crystal	symmetry	theory	result
RuTa3W2	P4/mmm	r2SCAN	interband ε2 (3 eV) 18; interband ε2 (5 eV) 17
BaS2Y	R-3m	r2SCAN+rVV10	interband ε2 (3 eV) 0.31; interband ε2 (5 eV) 3.6
HfNa2SnTe4	P2/m	r2SCAN+rVV10	interband ε2 (3 eV) 7.2; interband ε2 (5 eV) 10
Hf2Hg	I4/mmm	r2SCAN	interband ε2 (0.5 eV) 10; interband ε2 (0.75 eV) 8.1; interband ε2 (1 eV) 13; interband ε2 (1.25 eV) 20; interband ε2 (1.5 eV) 18; interband ε2 (2 eV) 19
B2GaRh5Sc2	P4/mbm	r2SCAN	interband ε2 (3 eV) 14; interband ε2 (5 eV) 12
Au7Sb3	Immm	r2SCAN	interband ε2 (0.5 eV) 115; interband ε2 (0.75 eV) 79; interband ε2 (1 eV) 63; interband ε2 (1.25 eV) 50; interband ε2 (1.5 eV) 34; interband ε2 (2 eV) 20
InSc4Zr	Pmmm	r2SCAN	interband ε2 (3 eV) 11; interband ε2 (5 eV) 6.5
Ag2Ca3Ga4	C2/m	r2SCAN	interband ε2 (3 eV) 7.1; interband ε2 (5 eV) 5.9